Ag2GaSe2I (I-4m2) | HSE06 | computed least direct gap 0.99 eV
Pt2H (No. 160) | r2SCAN+rVV10 | formation energy 0.10 eV/atom
Li2MgIr (P-43m) | r2SCAN, for the best-conducting or the mean polarisation (remark: above a zero of ε1 at 0.84 eV that is too damped to count) | energy of the lowest plasmon for the best-conducting or the mean polarisation 6.70 eV
BaAgH (No. 63) | r2SCAN+rVV10 | volume 24.0 Å³/atom
LiBi2 (No. 123), temperature: 300 | PET-OMAD, anharmonic (SCPH) (on a structure that the potential relaxed and DFT didn't) | lowest static frequency in the superlattice at 300 K by SCPH in a learned potential 7 cm⁻¹ | static frequency of the softest mode that doubles the cell at 300 K by SCPH in a learned potential 7 cm⁻¹ | anharmonicity σ at 300 K by SCPH in a learned potential 0.41 | vibrational free energy at 300 K by SCPH in a learned potential -66.9 meV per atom
Cs2Cd6As5 (R-3m) | r2SCAN | density 5.73 g/cm³ | cohesive energy 2.05 eV/atom | states at Fermi level 0.339 per eV per atom
Sr2PbSe3 (No. 71) | r2SCAN+rVV10 | magnetic moment 0.00 μB/atom
CsSi2P3 (No. 115) | r2SCAN | density 3.36 g/cm³ | states at Fermi level 0.14 per eV per atom
Zn3Se6O13 (No. 15) | r2SCAN | density 4.46 g/cm³ | energy above competing phases 79 meV/atom | cohesive energy 3.50 eV/atom
Hf5N4Se4 (P2/m) | HSE06 | computed least direct gap 1.10 eV
Sc3HgC (No. 221) | r2SCAN, for the best-conducting or the mean polarisation | energy of the lowest plasmon for the best-conducting or the mean polarisation 13.73 eV
La3NbSb5 (No. 193) | a learned potential, Reuss's bound at 300 K, on a structure that the potential relaxed and DFT didn't | Reuss bulk modulus at 300 K by a learned potential 67.4 GPa
AuPO3 (No. 20) | vdW-DF3-opt2 | magnetic moment 0.00 μB/atom
YBe5 (P6/mmm) | r2SCAN | computed band gap 0.00 eV
Li3Ga4 (No. 160) | PBEsol with the coupling to phonons | Sommerfeld coefficient γ 5.16 mJ/(mol K²)
AgTl2 (No. 140) | r2SCAN | density 11.30 g/cm³ | energy above competing phases 58 meV/atom | cohesive energy 2.29 eV/atom | states at Fermi level 0.40 per eV per atom